According to r2SCAN, RhSc6Te2 [P-62m] has a minimum scandium–rhodium bond distance d_min of 2.67 Å and a minimum scandium–tellurium bond distance d_min of 3.01 Å.
At the r2SCAN level, X2-Y2SiO5 shows a minimum silicon–oxygen bond distance d_min of 1.62 Å and a minimum yttrium–oxygen bond distance d_min of 2.21 Å.
According to r2SCAN+rVV10, RbAcSnS3 [P21/m] has a minimum tin–sulfur bond distance d_min of 2.52 Å, a minimum actinium–sulfur bond distance d_min of 2.94 Å and a minimum rubidium–sulfur bond distance d_min of 3.37 Å.
According to r2SCAN+rVV10, CoIrTe4 [P2/m] has a minimum cobalt–tellurium bond distance d_min of 2.55 Å and a minimum iridium–tellurium bond distance d_min of 2.64 Å.
According to r2SCAN+rVV10, NbS2I2 [C2/m] has a smallest sulfur–sulfur separation d_min of 2.02 Å, a minimum niobium–sulfur bond distance d_min of 2.48 Å and a minimum niobium–iodine bond distance d_min of 2.96 Å.
According to r2SCAN+rVV10, HAsTeO5 [P21/c] has a minimum hydrogen–oxygen bond distance d_min of 1.01 Å, a minimum arsenic–oxygen bond distance d_min of 1.67 Å and a minimum tellurium–oxygen bond distance d_min of 1.90 Å.
According to r2SCAN, CuMnP2O8 [P21/m] has a minimum phosphorus–oxygen bond distance d_min of 1.50 Å, a minimum manganese–oxygen bond distance d_min of 1.85 Å and a minimum copper–oxygen bond distance d_min of 1.86 Å.
According to r2SCAN, chalcopyrite GaCuSe2 has a minimum copper–selenium bond distance d_min of 2.41 Å and a minimum gallium–selenium bond distance d_min of 2.43 Å.